Calculated properties

Within transition-state theory on RPBE with PBEsol's prefactor, Co/Pd(100), single adatom at a close-packed step (remark: the same calculation in r2SCAN+rVV10 missed its lab check on barriers; the slab's magnetism may be an artefact) is found to have an adatom jump rate per path on the terrace at 25 °C of 0.0016 s⁻¹, an adatom jump rate per path on the terrace at 100 °C of 2.0 s⁻¹, an adatom jump rate per path on the terrace at 250 °C of 6700 s⁻¹ and an adatom jump rate per path on the terrace at 400 °C of 610000 s⁻¹. Within DD-PBE0 on HSE06 geometries, the Nb-Y pair (Nb_Hf–Y_Hf) in monoclinic hafnium oxide in P2_1/c, #14 (charge +1, spin 1/2, about C1 symmetry, nucleus: O with 3 Hf at 2.06 to 2.17 Å, 2.62 Å from the atom with the most spin) is found to have an isotropic hyperfine interaction with the oxygen-17 nucleus of -15.1 MHz, a ¹⁷O dipolar hyperfine coupling T (A∥ = a_iso + 2T) of -16.3 MHz, an electric quadrupole interaction constant eQV_zz/h of O-17 of -1.45 MHz and an integrated spin magnetization in the atom's Voronoi volume of 0.096 electrons. Within r²SCAN+rVV10//rev-vdW-DF2, SiClI3* → SiI3* + Cl* on Co/Si-terminated CoSi2(110) (remark: not checked against measurements) is found to have a reaction energy E_rxn, non-interacting separate adsorbates of -1.26 eV. The Hf-vacancy pair (Hf_In–Va_Ga) in InGaZnO4 (IGZO) in P2/m, #10 (with its cations ordered, on the In site with 6 O neighbours at a mean 2.19 Å, net spin 3 μB at charge +3 and 2 μB at charge +2) was studied in DD-r²SCAN (remark: the same atoms are lower as another defect; the spin is unsure; an unsure charge correction; such values missed their lab check), where its PL band width W(0 K) for electron capture by the +3 state equals 0.49 eV. a 3-atom Mn cluster on Ti(0001) (lowest form found, unreacted with the surface) was studied in r²SCAN+rVV10 (remark: this method missed its lab check; rests on an intact structure that is metastable against reacting with the surface; the slab's magnetism may be an artefact; its magnetic state differs between methods), where its cluster binding energy per atom vs. separated adatoms on the surface (positive = bound) equals 0.13 eV, its dissociation energy for loss of one atom as an isolated adatom equals 0.24 eV and its cohesive energy per atom of the adsorbed cluster, including its bonding to the surface, vs. free atoms (positive = bound) equals 3.21 eV. Within r2SCAN meta-GGA, an O atom (bonded to 2 Ga and 1 Zn; 3.66 Å from the defect) at an O vacancy with one H 3.1 Å away (charge -1; as H on metal; the missing O was bonded to 2 Ga and 1 Zn; the metals nearest to the vacant site are In at 1.8 Å, Zn at 2.1 Å, Ga at 2.7 Å, In at 3.0 Å and Ga at 3.1 Å) in amorphous In-Ga-Zn oxide (In:Ga:Zn = 1:1:2) (remark: not checked against measurements; a learned potential made the glass; it may ionize in a larger cell; metals trap two of the electrons, and in HSE06 such forms are almost never as stable as charge +1; without the cell's charged background, about 0.2 eV higher per unit of positive charge; with the core hole its sign may differ) is found to have an O 1s binding energy shift in the initial-state approximation, relative to the O mean in the pristine film of -0.16 eV and an initial-state O 1s core-level binding energy shift relative to the same atom in the defect-free structure of -0.67 eV. Within rev-vdW-DF2, a single Ni adatom on monolayer WS2 under 1.5% of biaxial tension (remark: the same calculation in r2SCAN+rVV10 missed its lab check on barriers) is found to have an E_d (hopping, easiest direction) of 0.847 eV. Within RPBE//r²SCAN+rVV10, the ligand transfer F* + AlCl(CH3)2 → Cl* + AlF(CH3)2, which hands Cl to a top Al atom (originally bonded to 5 F) on α-AlF3(01-12) at the pentacoordinated surface site (1.92 nm² cell) (remark: not checked against measurements) is found to have a relative energy of the most stable bound configuration found, referenced to the separated reactants of -1.46 eV. Within DFT-LDA, Sn-substituted Pca2₁ Hf0.5Zr0.5O2, 6.25% of cation sites ((111) film at 0% biaxial strain, one quasi-random Hf15Zr15Sn2O64 cell, uniform polarization reversal through the tetragonal structure) (remark: the same calculation in r2SCAN+rVV10 missed its lab check; real films switch at far lower fields) is found to have an intrinsic coercive field from max. dE/dP along the path, forward switching of 14.1 MV/cm and an intrinsic coercive field from max. dE/dP along the path, backward switching of 14.2 MV/cm. Within LAK on r²SCAN geometries, a Zn atom (bonded to 4 O; 3.02 Å from the defect) at an O vacancy holding one H (charge +1; as H on metal; the missing O was bonded to 3 Ga; nearest metals Ga at 1.8 Å, Ga at 1.9 Å, Ga at 2.5 Å, Zn at 3.4 Å and Zn at 3.6 Å) in amorphous Ga-Zn oxide (Ga:Zn = 1:2) (remark: such values missed their lab check; a learned potential made the glass; includes a lasting rearrangement of the glass) is found to have a ⁶⁷Zn quadrupole coupling C_Q (eQV_zz/h) of 11.4 MHz. (21-31) twin in hcp Ru doped with F at the boundary (substituting on the most compressed Ru site, one solute atom per 0.93 nm²) was studied in r2SCAN meta-GGA (remark: this method missed its lab check), where its E_seg relative to a substitutional site in bulk Ru (negative if bound) equals -0.68 eV. thermally activated atomic layer deposition of Ir on iridium (111) from (η⁵-C5H5)Ir(1,5-COD), O2 and NH3 dosed in that order (doses: 10 Pa for 2 s then 100 Pa for 10 s then 100 Pa for 10 s, with 5 s purges, cod: 1,5-cyclooctadiene) was studied in a mean-field microkinetic model on RPBE//rev-vdW-DF2 (worse than guessing on published processes) (remark: this model missed its lab check; the model has no sink for the precursor's carbon, so any that stays limits growth; etching; that may be false, as this functional puts deposition too far uphill; not yet steady; etching may be this functional's error), where its net Ir atom uptake per ALD cycle at 200 °C equals -260 atoms/nm².